Computed values

DFT (LDA) run on Sc3InO (Pm-3m) finished: ΔEf = -1.74 eV/atom
vdW-DF-cx run on CuBS2 (I-42d) finished: ΔEf = -0.42 eV/atom